Calculated properties

PBEsol+DMFT gives PbCrF6 [R-3m, #166] a max. long-lived d moment (PM state) of 1.958 μ_B and a max. d-shell μ_inst of 2.204 μ_B.
PBEsol+DMFT gives Hf2Co3Ge [P63/mmc] a max. long-lived d moment (PM state) of 0.142 μ_B, a max. d-shell μ_inst of 1.442 μ_B and a m*/m_band of 1.267.
PBEsol+DMFT predicts that CrSi [P2_13, #198] (biaxially strained by -1.5% in the (110) plane) has a max. long-lived d moment (PM state) of 0.543 μ_B, a max. d-shell μ_inst of 1.998 μ_B and a m*/m_band of 1.518.
PBEsol+DMFT predicts that Sr2CoAl [R3m] has a max. long-lived d moment (PM state) of 0.216 μ_B, a max. d-shell μ_inst of 1.353 μ_B and a m*/m_band of 1.220.